Relaxed structures from a DFT study of interstitial B in a stack of amorphous HfO2 between TiN(001) electrodes

They can include metastable forms and reference structures, such as a clean host or a free molecule. Learned potentials proposed many of the starting structures, and made any amorphous part.

A periodic cell (BHf53N65O106Ti65), relaxed in r2SCAN:
290
Lattice="10.79 0 0 0 10.79 0 -0.3902 -0.1193 27.2244" pbc="T T T"
N 4.477 1.142 0.045
N 10.287 4.443 -0.002
Ti 5.699 5.711 0.03
N 1.145 6.925 0.039
N 9.424 8.629 -0.002
N 0.32 0.297 0.056
Ti 2.398 0.704 0.056
Ti 6.532 1.656 0.067
N 8.626 1.976 0.06
Ti 10.687 2.296 0.089
Ti 8.163 4.049 0.062
Ti 1.613 4.911 0.06
N 7.774 6.135 0.053
Ti 9.846 6.538 0.094
Ti 3.237 7.322 0.058
Ti 7.319 8.129 0.069
Ti 0.744 9.019 0.106
Ti 4.875 9.866 0.077
Ti 9.07 10.759 0.117
N 2.397 0.723 2.131
Ti 4.473 1.142 2.125
N 6.542 1.563 2.13
Ti 8.62 1.976 2.145
N 10.698 2.379 2.134
Ti 1.992 2.788 2.099
N 4.053 3.218 2.085
Ti 6.121 3.625 2.086
N 8.199 4.05 2.13
Ti 10.29 4.465 2.084
N 1.571 4.865 2.119
Ti 3.621 5.291 2.078
N 5.707 5.704 2.093
Ti 7.781 6.128 2.14
N 3.226 7.358 2.116
Ti 5.312 7.78 2.132
N 7.371 8.198 2.131
Ti 9.446 8.6 2.079
Ti 2.811 9.435 2.061
N 4.879 9.856 2.138
Ti 6.944 10.286 2.064
Ti 0.323 0.316 2.152
N 9.861 6.534 2.157
Ti 1.149 6.931 2.153
N 0.737 9.021 2.163
N 9.036 10.69 2.154
Ti 2.398 0.714 4.245
N 4.466 1.141 4.245
Ti 6.548 1.535 4.241
N 8.617 1.963 4.237
Ti 10.691 2.379 4.243
N 1.98 2.8 4.22
Ti 4.053 3.229 4.205
N 6.122 3.63 4.197
Ti 8.196 4.047 4.237
N 10.281 4.464 4.247
Ti 1.574 4.873 4.223
N 3.638 5.291 4.227
Ti 5.699 5.711 4.212
N 7.792 6.124 4.243
N 1.151 6.953 4.244
Ti 3.223 7.373 4.226
N 5.305 7.785 4.221
N 2.815 9.443 4.242
Ti 4.889 9.849 4.239
N 6.958 10.267 4.24
N 0.322 0.307 4.262
Ti 9.868 6.544 4.271
Ti 7.391 8.212 4.253
N 9.453 8.611 4.265
Ti 0.73 9.037 4.254
Ti 9.034 10.67 4.264
N 6.537 1.543 6.33
Ti 8.597 1.964 6.334
N 10.685 2.388 6.341
Ti 1.975 2.805 6.339
N 4.045 3.216 6.316
Ti 6.114 3.612 6.296
N 8.195 4.033 6.289
N 5.713 5.706 6.3
Ti 1.141 6.953 6.329
N 3.233 7.37 6.319
Ti 5.33 7.798 6.308
N 4.889 9.861 6.348
Ti 0.327 0.341 6.381
N 2.388 0.746 6.35
Ti 4.453 1.153 6.381
Ti 10.291 4.453 6.365
N 1.562 4.878 6.372
Ti 3.636 5.274 6.394
Ti 7.804 6.115 6.361
N 9.878 6.533 6.378
N 7.399 8.195 6.351
N 0.74 9.037 6.358
Ti 2.815 9.463 6.419
Ti 6.956 10.256 6.407
N 9.038 10.681 6.378
Ti 9.478 8.595 6.453
Ti 8.058 3.934 8.274
Ti 3.237 7.351 8.297
Ti 2.349 0.8 8.41
Ti 6.556 1.504 8.383
Ti -0.098 2.37 8.367
N 1.967 2.828 8.444
Ti 4.07 3.296 8.388
N 6.111 3.611 8.386
Ti 5.718 5.743 8.358
Ti 9.997 6.537 8.415
N 5.325 7.79 8.433
Ti 7.38 8.222 8.398
Ti 0.742 9.05 8.407
Ti 4.945 9.802 8.397
N 4.447 1.169 8.545
N 8.582 1.949 8.477
Ti 1.621 4.88 8.491
N 3.665 5.342 8.544
N 7.834 6.095 8.502
N 1.185 6.974 8.462
N 2.845 9.438 8.542
Ti 9.031 10.706 8.457
N 0.316 0.376 8.612
N 10.233 4.403 8.592
N 6.968 10.227 8.635
N 9.52 8.606 8.686
B 9.838 4.185 10.058
O 8.337 3.974 10.343
O 10.372 2.783 10.53
O 5.814 5.679 10.456
O 7.674 8.118 10.528
O 0.785 9.382 10.507
O 2.435 0.636 10.644
O 6.494 1.295 10.573
O 4.095 3.37 10.617
O 1.77 5.128 10.619
Hf 7.705 6.019 10.62
O 9.056 0.012 10.686
Hf 4.407 1.446 10.691
Hf 3.811 5.364 10.718
O 9.964 5.534 10.688
Hf 2.837 9.274 10.654
O 4.773 10.068 10.673
Hf 9.731 8.752 11.058
Hf 0.328 0.777 11.175
O 3.467 7.415 11.161
Hf 6.73 9.88 11.249
Hf 8.193 2.148 11.33
Hf 0.653 5.536 12.212
O -0.175 7.469 12.438
O 5.756 8.52 12.543
O 8.382 9.095 12.632
O 9.605 1.617 12.741
O 7.196 3.192 12.673
O 7.732 6.181 12.689
O -0.073 10.047 12.712
O 1.307 1.476 12.782
O 4.213 1.655 12.802
O 4.265 5.46 12.835
O 2.62 9.292 12.828
O 7.039 0.371 12.88
O 1.959 4.032 13.135
O 10.074 4.362 13.143
Hf 4.002 7.516 13.281
O 1.896 6.65 13.536
Hf 2.796 0.467 13.727
Hf 3.881 3.649 13.738
Hf 9.012 -0.058 13.824
Hf 7.259 7.832 13.814
Hf 7.832 4.552 13.9
Hf 0.833 8.508 14.006
Hf 0.455 2.918 14.062
Hf 6.103 0.76 14.742
O 5.538 7.246 14.685
O 4.436 10.313 14.704
O 2.474 2.189 14.868
O 6.241 4.739 15.045
O 7.44 9.499 14.995
O 8.021 1.312 15.088
O 5.037 2.382 15.166
O 2.994 7.904 15.18
O 10.037 9.519 15.169
O 1.776 10.151 15.157
O -0.123 1.493 15.443
O 8.944 3.901 15.438
O 8.181 6.559 15.356
O 0.648 4.581 15.537
O 3.461 4.553 15.511
Hf 2.056 6.031 15.625
O 0.27 7.119 15.673
Hf 9.787 5.519 16.425
Hf 6.203 6.221 16.391
Hf 3.776 9.426 16.44
Hf 3.542 2.625 16.624
Hf 0.392 10.569 16.62
O 6.188 -0.022 16.717
Hf 9.021 2.285 16.665
Hf 7.941 9.601 16.981
O 3.312 0.674 17.096
O 4.791 7.758 17.119
O 9.284 0.36 17.289
O 7.357 2.417 17.683
O 10.191 3.622 17.719
O 7.674 5.274 17.698
O 2.074 6.397 17.7
O 1.977 9.282 17.693
O 5.01 5.207 17.808
O 7.232 7.853 17.852
O 2.36 3.586 17.998
O 10.119 9.091 17.965
O 0.992 1.059 18.089
O 4.939 2.53 18.05
O 10.07 6.43 18.28
O 4.492 9.861 18.481
Hf 0.799 7.78 18.605
Hf 5.926 0.834 18.678
Hf 6.393 3.866 18.696
O 7.555 10.419 18.854
Hf 2.669 0.088 19.046
Hf 3.275 5.22 18.959
Hf 0.677 2.851 19.12
Hf 5.355 8.065 19.073
Hf 8.318 6.493 19.42
Hf 9.51 10.357 19.611
O 9.71 1.573 19.731
O 3.781 7.028 19.947
O 6.805 2.111 20.08
O 6.379 6.596 20.087
O 0.698 9.965 20.08
O 4.42 0.991 20.183
O 4.691 4.218 20.226
O 7.65 4.52 20.224
O 8.638 8.458 20.183
O 1.933 1.598 20.404
O 2.068 4.342 20.412
O 1.149 7.061 20.438
O 10.357 3.765 20.577
O 5.952 9.316 20.604
O 3.049 9.623 20.75
Hf 8.529 2.776 20.858
O 9.375 6.223 21.2
Hf 3.422 2.835 21.501
Hf 0.447 5.315 21.537
Hf 5.729 5.362 21.698
Hf 1.498 -0.048 21.83
Hf 2.772 7.618 21.802
Hf 4.712 10.419 21.808
O 9.066 10.601 21.755
Hf 7.648 9.046 21.853
O 3.281 0.936 22.54
O 6.648 7.221 22.641
O 4.956 3.494 22.695
O 4.152 6.158 22.676
O 8.404 2.339 22.762
O 4.275 8.655 22.774
O 2.195 3.527 22.949
O 1.705 6.214 22.858
O 1.708 9.098 22.923
O 6.438 10.366 22.944
O 0.533 1.179 23.038
O 7.084 4.758 23.002
O 10.062 4.775 23.124
Hf 8.541 6.177 23.071
O 8.99 8.188 23.1
Hf 9.437 0.992 23.609
Hf 2.95 5.228 24.34
Hf 5.165 7.55 24.318
Hf 5.931 3.581 24.619
Hf 1.719 2.378 24.686
O 8.562 10.503 24.942
O 10.342 2.291 25.05
O 5.126 5.55 24.988
O 3.082 7.253 24.99
Hf 2.318 9.272 24.993
O 6.112 1.603 25.058
O 3.605 3.296 25.091
Hf 9.839 4.313 25.126
O 9.25 6.378 25.054
O 6.939 8.27 25.112
Hf 9.205 8.461 25.124
O 4.541 9.534 25.122
Hf 6.395 10.435 25.071
O 2.124 0.497 25.161
O 7.855 3.883 25.234
O 1.185 4.553 25.157
O 0.335 8.921 25.215
N 1.601 2.63 27.063
N 5.726 3.551 27.053
N 2.429 9.288 27.142
Ti 3.673 3.086 27.213
N 3.237 5.176 27.156
N 4.917 7.65 27.194
N 6.564 10.201 27.177

A periodic cell (BHf53N65O106Ti65), relaxed in r2SCAN:
290
Lattice="10.79 0 0 0 10.79 0 -0.3902 -0.1193 27.2244" pbc="T T T"
N 4.475 1.135 0.044
Ti 5.697 5.702 0.031
N 1.142 6.917 0.035
N 9.421 8.623 -0.001
N 0.318 0.291 0.051
Ti 2.394 0.699 0.052
Ti 6.53 1.653 0.069
N 8.623 1.97 0.059
Ti 10.682 2.291 0.083
Ti 8.162 4.042 0.061
Ti 1.611 4.906 0.057
N 7.771 6.128 0.05
Ti 9.842 6.531 0.086
Ti 3.237 7.316 0.057
Ti 7.315 8.119 0.068
Ti 0.745 9.012 0.103
Ti 4.869 9.862 0.076
Ti 9.068 10.754 0.116
Ti 0.316 0.308 2.144
N 2.393 0.714 2.128
Ti 4.47 1.134 2.124
N 6.539 1.555 2.133
Ti 8.615 1.969 2.145
N 10.694 2.369 2.13
Ti 1.99 2.78 2.098
N 4.05 3.208 2.088
Ti 6.118 3.616 2.082
N 8.195 4.04 2.136
Ti 10.285 4.454 2.08
N 1.568 4.855 2.116
Ti 3.62 5.279 2.079
N 5.704 5.695 2.094
Ti 7.781 6.116 2.139
Ti 1.143 6.918 2.147
N 3.222 7.347 2.113
Ti 5.307 7.769 2.132
N 7.368 8.187 2.126
Ti 9.441 8.588 2.08
Ti 2.806 9.426 2.059
N 4.875 9.847 2.136
Ti 6.943 10.278 2.066
N 9.857 6.522 2.152
N 0.732 9.011 2.16
N 9.032 10.682 2.153
Ti 2.396 0.7 4.242
N 4.463 1.129 4.247
Ti 6.541 1.528 4.243
N 8.612 1.952 4.241
Ti 10.689 2.361 4.245
N 1.979 2.786 4.218
Ti 4.052 3.217 4.205
N 6.116 3.618 4.206
Ti 8.187 4.032 4.246
Ti 1.576 4.86 4.219
N 3.633 5.277 4.229
Ti 5.694 5.693 4.215
N 7.785 6.111 4.245
N 1.145 6.939 4.239
Ti 3.219 7.359 4.222
N 5.299 7.77 4.219
Ti 7.378 8.198 4.245
N 9.446 8.598 4.25
Ti 0.728 9.024 4.246
N 2.811 9.429 4.238
Ti 4.883 9.837 4.237
N 6.952 10.257 4.241
N 0.318 0.29 4.256
N 10.277 4.449 4.252
Ti 9.861 6.531 4.278
Ti 9.028 10.659 4.263
N 2.384 0.726 6.343
N 6.536 1.532 6.34
Ti 8.597 1.954 6.344
N 10.684 2.371 6.321
Ti 1.968 2.786 6.335
N 4.044 3.2 6.321
Ti 6.127 3.6 6.323
N 8.195 4.022 6.306
Ti 10.287 4.448 6.345
N 5.709 5.689 6.308
Ti 1.123 6.927 6.321
N 3.223 7.35 6.315
Ti 5.325 7.783 6.304
N 7.389 8.18 6.34
N 0.731 9.016 6.35
N 4.882 9.846 6.346
Ti 0.32 0.316 6.378
Ti 4.447 1.137 6.384
N 1.552 4.857 6.375
Ti 3.621 5.253 6.399
Ti 7.804 6.098 6.364
N 9.87 6.509 6.377
Ti 9.464 8.57 6.407
Ti 2.813 9.444 6.413
Ti 6.946 10.246 6.404
N 9.03 10.662 6.38
Ti -0.073 2.294 8.326
Ti 8.072 3.94 8.3
Ti 3.221 7.332 8.285
Ti 2.345 0.758 8.402
Ti 6.555 1.51 8.395
N 1.965 2.8 8.44
Ti 4.057 3.278 8.395
N 6.109 3.596 8.42
Ti 5.69 5.718 8.367
Ti 9.974 6.567 8.445
N 1.172 6.965 8.438
N 5.309 7.774 8.424
Ti 7.381 8.197 8.389
Ti 0.718 9.023 8.398
Ti 4.933 9.779 8.398
N 4.439 1.148 8.539
N 8.584 1.94 8.485
Ti 1.599 4.869 8.506
N 7.811 6.071 8.493
N 2.83 9.41 8.542
Ti 9.018 10.684 8.457
N 0.312 0.323 8.615
N 3.642 5.326 8.553
N 9.49 8.59 8.609
N 6.953 10.213 8.631
N 10.277 4.39 8.797
B 9.832 3.726 9.987
O 10.384 2.545 10.502
O 8.526 3.992 10.512
O 5.775 5.689 10.457
O 7.627 8.11 10.505
O 0.748 9.263 10.543
O 2.409 0.57 10.647
O 6.461 1.283 10.575
O 4.044 3.346 10.638
O 1.683 5.193 10.621
Hf 7.702 6.022 10.603
O 9.842 6.507 10.634
Hf 4.37 1.412 10.677
Hf 3.779 5.342 10.727
Hf 2.831 9.237 10.654
O 4.77 10.038 10.655
O 9.013 10.729 10.709
Hf 0.288 0.613 11.184
O 3.45 7.389 11.187
Hf 9.735 8.51 11.155
Hf 6.753 9.866 11.21
Hf 8.114 2.075 11.457
Hf 0.607 5.638 12.224
O 5.744 8.526 12.549
O 8.361 9.058 12.63
O 7.113 3.18 12.724
O 7.671 6.163 12.683
O 1.275 1.455 12.753
O 4.199 1.631 12.788
O 9.581 1.604 12.802
O 4.259 5.439 12.836
O 10.553 7.479 12.775
O 2.63 9.281 12.84
O -0.069 10.011 12.773
O 7.08 0.399 12.85
O 10.058 4.374 12.989
O 1.924 4.042 13.094
Hf 3.998 7.511 13.283
O 1.915 6.629 13.564
Hf 2.773 0.462 13.704
Hf 3.832 3.623 13.696
Hf 7.23 7.818 13.81
Hf 9.013 10.677 13.832
Hf 7.782 4.567 13.921
Hf 0.423 2.917 13.993
Hf 0.876 8.499 14.148
Hf 6.099 0.762 14.732
O 5.517 7.229 14.695
O 4.431 10.326 14.701
O 2.465 2.205 14.833
O 7.421 9.486 14.981
O 8.034 1.26 15.116
O 5.035 2.381 15.144
O 6.26 4.741 15.119
O 2.962 7.928 15.194
O 1.778 10.194 15.182
O 8.201 6.552 15.338
O 10 9.551 15.269
O 8.993 3.895 15.366
O -0.097 1.534 15.46
O 3.468 4.541 15.49
O 0.629 4.633 15.468
Hf 2.083 6.011 15.645
O 0.317 7.163 15.796
Hf 9.787 5.527 16.425
Hf 6.219 6.26 16.422
Hf 3.784 9.456 16.446
Hf 9.033 2.304 16.64
Hf 3.547 2.635 16.606
O 6.19 -0.009 16.703
Hf 0.411 10.629 16.652
Hf 7.988 9.636 16.955
O 3.315 0.692 17.092
O 4.796 7.787 17.124
O 9.319 0.415 17.351
O 7.366 2.44 17.659
O 10.203 3.648 17.696
O 7.699 5.288 17.695
O 2.114 6.397 17.706
O 1.987 9.312 17.706
O 5.03 5.237 17.818
O 7.254 7.879 17.82
O 4.946 2.552 18.035
O 2.373 3.614 17.985
O 10.129 9.117 17.985
O 1.023 1.106 18.109
O 10.076 6.43 18.284
O 4.503 9.892 18.484
Hf 0.809 7.777 18.559
Hf 5.94 0.851 18.664
Hf 6.41 3.878 18.685
O 7.56 10.43 18.834
Hf 3.296 5.233 18.969
Hf 2.683 0.117 19.059
Hf 0.69 2.888 19.122
Hf 5.37 8.096 19.073
Hf 8.331 6.518 19.422
Hf 9.516 10.383 19.617
O 9.733 1.601 19.762
O 3.8 7.052 19.947
O 6.827 2.133 20.061
O 6.391 6.628 20.08
O 0.705 10.029 20.094
O 4.437 1.015 20.186
O 4.703 4.229 20.228
O 7.647 4.547 20.226
O 8.636 8.482 20.182
O 1.951 1.636 20.414
O 2.07 4.364 20.408
O 1.157 7.092 20.411
O 10.351 3.813 20.555
O 5.961 9.343 20.605
O 3.058 9.647 20.752
Hf 8.539 2.805 20.863
O 9.379 6.253 21.201
Hf 3.434 2.852 21.502
Hf 0.449 5.35 21.525
Hf 5.745 5.379 21.693
Hf 1.509 -0.021 21.838
Hf 2.781 7.639 21.79
Hf 4.721 10.439 21.811
O 9.062 10.614 21.766
Hf 7.652 9.058 21.856
O 3.293 0.958 22.546
O 6.653 7.231 22.637
O 4.968 3.508 22.699
O 4.161 6.169 22.669
O 8.408 2.353 22.763
O 1.712 6.234 22.844
O 4.282 8.667 22.77
O 2.207 3.543 22.95
O 1.714 9.115 22.92
O 6.442 10.377 22.95
O 0.531 1.202 23.039
O 7.094 4.77 23
O 10.07 4.791 23.116
Hf 8.547 6.189 23.074
O 8.995 8.199 23.103
Hf 9.433 0.998 23.606
Hf 2.953 5.228 24.327
Hf 5.163 7.552 24.315
Hf 5.932 3.583 24.619
Hf 1.721 2.381 24.684
O 8.562 10.508 24.944
O 5.123 5.549 24.986
O 3.082 7.253 24.985
Hf 2.317 9.271 24.989
O 6.11 1.603 25.061
O 10.341 2.293 25.053
O 3.606 3.296 25.092
Hf 9.839 4.315 25.121
O 9.248 6.381 25.055
O 6.938 8.268 25.112
Hf 9.204 8.466 25.126
O 4.54 9.533 25.123
Hf 6.395 10.436 25.074
O 2.12 0.496 25.157
O 7.856 3.881 25.233
O 1.188 4.555 25.153
O 0.336 8.915 25.212
N 1.599 2.624 27.061
N 5.724 3.545 27.054
N 2.427 9.283 27.139
Ti 3.672 3.08 27.214
N 9.896 4.319 27.219
N 3.236 5.17 27.159
N 4.915 7.644 27.193
N 6.56 10.195 27.178

A periodic cell (BHf53N65O106Ti65), relaxed in r2SCAN:
290
Lattice="10.79 0 0 0 10.79 0 -0.3902 -0.1193 27.2244" pbc="T T T"
Ti 2.403 0.7 0.037
N 4.482 1.142 0.043
Ti 1.62 4.907 0.042
Ti 5.702 5.708 0.017
N 7.776 6.134 0.043
N 1.15 6.924 0.031
Ti 3.243 7.322 0.039
N 0.323 0.296 0.053
Ti 6.538 1.66 0.058
N 8.626 1.976 0.056
Ti 10.695 2.301 0.08
Ti 8.169 4.049 0.054
Ti 9.851 6.537 0.079
Ti 7.323 8.13 0.057
Ti 0.751 9.021 0.094
Ti 4.872 9.868 0.067
Ti 9.075 10.759 0.107
Ti 0.328 0.311 2.148
N 2.4 0.72 2.121
Ti 4.473 1.138 2.119
N 6.543 1.562 2.124
Ti 8.628 1.968 2.14
N 10.702 2.374 2.12
Ti 1.995 2.782 2.08
N 4.056 3.215 2.075
Ti 6.126 3.626 2.084
N 8.202 4.047 2.119
Ti 10.29 4.462 2.077
N 1.573 4.861 2.106
Ti 3.623 5.287 2.075
N 5.711 5.703 2.083
Ti 7.783 6.128 2.126
N 9.862 6.53 2.138
Ti 1.153 6.927 2.134
N 3.23 7.355 2.096
Ti 5.313 7.777 2.114
N 7.371 8.196 2.115
Ti 9.448 8.599 2.077
N 0.741 9.016 2.15
Ti 2.815 9.431 2.05
N 4.88 9.853 2.128
Ti 6.943 10.284 2.064
N 9.039 10.687 2.141
N 4.47 1.139 4.237
Ti 6.546 1.541 4.24
N 8.619 1.962 4.239
Ti 10.697 2.372 4.21
N 1.982 2.789 4.209
Ti 4.051 3.214 4.189
N 6.127 3.623 4.202
Ti 8.207 4.04 4.216
N 10.28 4.45 4.211
Ti 1.574 4.852 4.219
N 3.642 5.28 4.212
Ti 5.706 5.698 4.202
N 7.792 6.114 4.225
N 1.155 6.941 4.237
Ti 3.23 7.366 4.207
N 5.307 7.778 4.2
Ti 7.382 8.2 4.228
N 9.452 8.605 4.24
N 2.814 9.438 4.226
Ti 4.883 9.851 4.23
N 6.961 10.268 4.227
N 0.321 0.305 4.252
Ti 2.396 0.716 4.25
Ti 9.862 6.536 4.252
Ti 0.74 9.033 4.251
Ti 9.036 10.671 4.256
N 6.546 1.541 6.338
Ti 8.601 1.963 6.337
Ti 1.972 2.78 6.331
N 4.05 3.207 6.325
Ti 6.126 3.594 6.307
N 8.204 4.026 6.319
Ti 10.287 4.443 6.323
N 1.564 4.854 6.327
N 5.725 5.696 6.287
Ti 7.816 6.098 6.341
N 9.875 6.522 6.343
Ti 1.138 6.957 6.319
N 3.235 7.363 6.27
Ti 5.322 7.798 6.28
N 7.395 8.191 6.336
N 0.738 9.029 6.346
N 4.893 9.858 6.339
Ti 0.307 0.305 6.363
N 2.388 0.726 6.355
Ti 4.475 1.145 6.373
N 10.686 2.373 6.361
Ti 3.645 5.273 6.366
Ti 9.474 8.601 6.385
Ti 2.807 9.45 6.392
Ti 6.967 10.271 6.372
N 9.033 10.676 6.378
Ti 1.51 4.747 8.345
Ti 5.765 5.705 8.336
Ti 3.378 7.359 8.259
Ti 2.344 0.789 8.416
Ti 6.549 1.532 8.403
Ti 4.053 3.3 8.406
N 6.126 3.614 8.367
Ti 8.224 3.965 8.382
N 10.28 4.437 8.42
Ti 9.843 6.475 8.389
N 5.338 7.785 8.411
Ti 7.362 8.216 8.398
Ti 0.7 9.104 8.388
Ti 4.934 9.809 8.4
N 4.447 1.174 8.536
N 8.572 1.941 8.505
Ti 10.66 2.39 8.515
N 1.955 2.799 8.463
N 3.664 5.31 8.496
N 7.815 6.091 8.486
N 1.129 6.909 8.471
N 2.835 9.411 8.511
Ti 9.011 10.683 8.463
N 0.308 0.324 8.566
N 9.493 8.595 8.558
N 6.959 10.241 8.551
B 1.794 6.837 9.733
O 8.196 4.02 10.444
O 5.785 5.726 10.41
O 10.38 2.278 10.506
O 7.624 8.139 10.501
O 0.719 9.247 10.529
O 2.442 0.51 10.599
O 6.507 1.29 10.582
O 4.024 3.38 10.616
O 1.646 5.646 10.554
Hf 7.745 5.955 10.646
O 9.838 6.5 10.639
O 4.786 10.021 10.626
Hf 4.399 1.408 10.694
Hf 3.881 5.442 10.733
Hf 2.83 9.075 10.655
O 8.998 10.648 10.694
Hf 0.338 0.569 11.183
Hf 9.693 8.531 11.174
Hf 8.301 2.193 11.256
Hf 6.747 9.875 11.305
O 3.757 7.433 11.412
Hf 0.464 5.655 12.277
O 7.215 3.056 12.741
O 7.627 6.12 12.699
O 5.779 8.56 12.662
O 8.348 9.047 12.661
O 1.293 1.383 12.771
O 4.15 1.621 12.758
O 9.589 1.602 12.833
O 2.583 9.264 12.846
O -0.103 9.946 12.799
O 4.244 5.387 12.855
O 10.422 7.431 12.859
O 7.006 0.31 12.953
O 1.826 4.031 12.957
O 9.957 4.355 13.001
Hf 4.053 7.526 13.382
Hf 3.732 3.586 13.643
O 1.841 6.627 13.573
Hf 2.781 0.415 13.723
Hf 8.981 10.694 13.832
Hf 0.371 2.846 13.939
Hf 7.765 4.473 13.895
Hf 7.279 7.788 13.858
Hf 0.837 8.502 14.152
O 5.564 7.186 14.742
O 4.427 10.278 14.717
Hf 6.098 0.732 14.774
O 2.416 2.212 14.81
O 7.415 9.445 15.036
O 4.988 2.351 15.107
O 8.029 1.22 15.177
O 6.288 4.7 15.17
O 2.954 7.905 15.231
O 1.759 10.17 15.192
O 9.971 9.567 15.301
O 8.963 3.871 15.393
O 3.425 4.519 15.448
O 0.583 4.645 15.405
O 8.22 6.557 15.396
O -0.107 1.528 15.472
Hf 2.051 5.995 15.629
O 0.315 7.178 15.877
Hf 9.767 5.508 16.427
Hf 6.239 6.216 16.439
Hf 3.775 9.435 16.473
Hf 3.542 2.627 16.584
O 6.182 -0.034 16.742
Hf 9.034 2.296 16.662
Hf 0.408 10.628 16.661
Hf 8.01 9.624 16.971
O 3.289 0.684 17.078
O 4.801 7.78 17.149
O 9.332 0.414 17.404
O 7.369 2.421 17.693
O 10.215 3.644 17.699
O 7.694 5.263 17.734
O 2.123 6.366 17.698
O 1.977 9.309 17.723
O 5.021 5.209 17.825
O 7.266 7.872 17.864
O 4.941 2.528 18.024
O 2.377 3.603 17.986
O 10.125 9.105 17.998
O 1.018 1.11 18.123
O 10.057 6.398 18.301
Hf 0.797 7.735 18.505
O 4.485 9.897 18.505
Hf 5.942 0.837 18.68
Hf 6.397 3.857 18.699
O 7.562 10.428 18.862
Hf 3.294 5.225 18.962
Hf 2.67 0.122 19.064
Hf 0.689 2.894 19.129
Hf 5.372 8.102 19.078
Hf 8.315 6.524 19.424
Hf 9.523 10.391 19.614
O 9.735 1.611 19.788
O 3.797 7.05 19.95
O 6.819 2.129 20.087
O 6.379 6.637 20.099
O 0.705 10.069 20.114
O 4.431 1.026 20.206
O 4.695 4.217 20.238
O 8.643 8.493 20.2
O 7.612 4.551 20.262
O 1.953 1.647 20.428
O 2.059 4.365 20.406
O 1.15 7.1 20.385
O 10.334 3.835 20.548
O 5.955 9.354 20.619
O 3.054 9.655 20.766
Hf 8.533 2.811 20.875
O 9.366 6.266 21.206
Hf 3.44 2.849 21.491
Hf 0.44 5.371 21.503
Hf 5.751 5.372 21.688
Hf 1.507 -0.01 21.846
Hf 2.781 7.644 21.771
Hf 4.714 10.449 21.819
O 9.061 10.628 21.792
Hf 7.652 9.07 21.853
O 3.291 0.967 22.567
O 6.653 7.243 22.646
O 4.977 3.506 22.702
O 4.165 6.173 22.666
O 8.412 2.373 22.783
O 1.714 6.238 22.827
O 4.268 8.673 22.782
O 2.22 3.55 22.95
O 1.702 9.117 22.921
O 0.533 1.222 23.046
O 7.088 4.786 23.024
O 6.438 10.388 22.958
O 10.074 4.806 23.112
Hf 8.545 6.202 23.073
O 8.995 8.209 23.107
Hf 9.431 0.997 23.599
Hf 2.958 5.228 24.303
Hf 5.168 7.553 24.304
Hf 5.936 3.59 24.607
Hf 1.727 2.383 24.664
O 5.123 5.552 24.986
O 3.081 7.253 24.983
Hf 2.325 9.271 24.967
O 8.566 10.516 24.956
O 6.115 1.609 25.067
O 10.351 2.299 25.059
O 3.612 3.3 25.092
Hf 9.845 4.312 25.101
O 1.194 4.557 25.146
O 9.255 6.387 25.055
O 6.942 8.276 25.113
Hf 9.209 8.473 25.12
O 4.544 9.539 25.124
Hf 6.396 10.442 25.067
O 2.124 0.498 25.157
O 7.862 3.884 25.238
O 0.341 8.923 25.213
N 1.608 2.632 27.06
N 5.729 3.55 27.055
N 2.431 9.286 27.129
Ti 3.673 3.086 27.205
N 9.903 4.328 27.203
N 3.24 5.175 27.16
N 4.919 7.649 27.186
N 9.041 8.509 27.219
N 6.568 10.204 27.177
